Calculated properties

crystal	symmetry	case	theory	remark	result
hexagonal La3CuSnS7	P63, No. 173	-	r2SCAN	-	maximum Pockels coefficient r_max 1.24 pm/V; maximum electro-optic figure of merit n³r 21.0 pm/V; largest electro-optic n³r normalised to the permittivity along the field 1.09 pm/V
rhombohedral manganese orthotellurate (Mn3TeO6)	R-3, No. 148	T = 600 K	r²SCAN+U	-	phonon frequency below which 50% of the heat is carried for a grain size of 100 nm 65 cm⁻¹; phonon frequency below which 90% of the heat is carried for a grain size of 100 nm 179 cm⁻¹
AgFeCr4Se8	F-43m	at 600 K	r2SCAN	-	κ_L 2.6 W/(m·K); lattice thermal conductivity without isotope scattering 2.6 W/(m·K); κ_ph with boundary scattering for 100 nm grains 1.6 W/(m·K); thermal diffusivity due to phonons 1.3 mm²/s; heat capacity at constant volume (C_v) 1.92 MJ/(m³ K); anharmonic phonon line width in % of frequency (heat-capacity-weighted average) 2.4
2H-MoSe2	P63/mmc	electrons	HSE06 with spin–orbit coupling	-	maximum PF/τ at 300 K 26 ×10¹⁰ W/(m K² s); maximum PF/τ at 600 K 68 ×10¹⁰ W/(m K² s); maximum PF/τ at 900 K 100 ×10¹⁰ W/(m K² s)
orthorhombic La2Te2S	Cmc21, No. 36	-	r²SCAN+rVV10	-	mean La on-site force constant 101 N/m; mean Te on-site force constant 71 N/m; mean S on-site force constant 104 N/m
orthorhombic Cu2SiS3	Cmc21, No. 36	-	r2SCAN	-	Fröhlich α for holes 0.35; dimensionless Fröhlich coupling strength for conduction electrons 0.30
BaCuSF	P4/nmm	electrons	r²SCAN with spin–orbit coupling	-	absolute Seebeck coefficient S(T = 300 K) at doping level N = 1e+18 cm⁻³ -427 uV/K; absolute Seebeck coefficient S(T = 300 K) at doping level N = 1e+19 cm⁻³ -234 uV/K; absolute Seebeck coefficient S(T = 300 K) at doping level N = 1e+20 cm⁻³ -79 uV/K
orthorhombic SrO3	Aea2, No. 41	-	r2SCAN	-	Sr root mean square displacement (1D RMSD) at 298 K 0.112 Å; O root mean square displacement (1D RMSD) at 298 K 0.128 Å
Dy3CuGeS7	P63	-	r2SCAN	-	ordinary refractive index 2.683; n_c 2.643
monoclinic KCuGaF6	P21/c, No. 14	-	r2SCAN	-	K root mean square displacement (1D RMSD) at 0 K 0.069 Å; Cu root mean square displacement (1D RMSD) at 0 K 0.045 Å; Ga root mean square displacement (1D RMSD) at 0 K 0.039 Å; F root mean square displacement (1D RMSD) at 0 K 0.066 Å
triclinic Nb2Se9	P-1, No. 2	-	r2SCAN	-	Fröhlich α for holes 2.4; dimensionless Fröhlich coupling strength for conduction electrons 1.4
orthorhombic strontium orthoplumbate (Sr2PbO4)	Pbam, No. 55	-	HSE06	-	clamped-ion dielectric permittivity ε(∞) 3.99; RI 2.00; birefringence magnitude 0.125; R (below E_g) 0.111; electronic polarizability volume 13.1 Å³ per formula unit
tetragonal CuMg14AlO16	P4/mmm, No. 123	free holes	r²SCAN with spin–orbit coupling	The undoped crystal's own electrons and holes change the coefficient by 10 μV/K or more up to 10¹⁹ per cm³ at 900 K, and the second set's often at heavier doping and lower temperature too. Those values, of which some even have their sign reversed, hang on the gap, and on giving electrons and holes the same relaxation time. r2SCAN usually makes a gap too narrow. HSE06 gives these bands a gap of 2.36 eV	absolute Seebeck coefficient S(T = 900 K) at doping level N = 1e+18 cm⁻³ -5 uV/K; absolute Seebeck coefficient S(T = 900 K) at doping level N = 1e+19 cm⁻³ 528 uV/K; absolute Seebeck coefficient S(T = 900 K) at doping level N = 1e+20 cm⁻³ 347 uV/K; absolute Seebeck coefficient S(T = 900 K) at doping level N = 1e+21 cm⁻³ 138 uV/K
K2Li3FeO4	P21/c	-	r²SCAN+U and HSE06	-	frequency of the strongest IR mode 530 cm⁻¹; infrared intensity I_IR of the strongest IR-active phonon 621 km/mol; summed IR intensity ΣI_IR 4429 km/mol; max. polar LO freq. 705 cm⁻¹
triclinic BaIn(BF4)F2	P1, No. 1	-	r2SCAN	-	maximum Pockels coefficient r_max 5.86 pm/V; maximum electro-optic figure of merit n³r 24.0 pm/V; largest electro-optic n³r normalised to the permittivity along the field 3.14 pm/V
pyrochlore dysprosium ruthenate	-	T = 300 K	r2SCAN	-	phonon frequency below which 50% of the heat is carried for a grain size of 100 nm 62 cm⁻¹; phonon frequency below which 90% of the heat is carried for a grain size of 100 nm 249 cm⁻¹